{"compound": "α-O2Te", "system": "point defect P_{O}", "method": "hybrid DFT (HSE06)", "remark": "the host's gap may be too narrow; not checked against measurements", "charge-state transition level (4+/2+) referenced to the VBM [eV]": 2.23, "charge-state transition level (4+/2+) under the CBM [eV]": 1.98}
{"compound": "the aqueous reaction H2O + Si(OH)3(NHSiF3) → SiF3(NH2) + Si(OH)4", "system": "undissociated molecules at 1 mol/L in pure water, no explicit solvent", "method": "ωB97M-V/C-PCM//B3LYP-D4", "remark": "checked against only a few measurements", "ΔG_rxn at 25 °C [kJ/mol]": -47.5}
{"compound": "gas-phase ion-pair formation e⁻ + AlMe(OSiMe3) → Al(OSiMe3)⁺ + CH3⁻ + e⁻", "method": "ωB97M-V//ωB97X-D3(BJ)", "remark": "not checked against measurements", "thermochemical threshold at 0 K [eV]": 9.84}
{"compound": "O vacancy in amorphous Ta2O5 stack with TiN(001) electrodes and 5.2 extra O per nm²", "system": "in a-Ta2O5, 4.2 Å from the outermost atomic plane of the electrode at interface 2, coordinated by 2 Ta, 8.6×10¹³ cm⁻²", "method": "hybrid DFT (HSE06)", "remark": "one site in one model; only metastable here; only its sign was checked against measurements", "change in electron barrier height, ΔΦ_B,n (positive = higher EWF) [eV]": 0.02}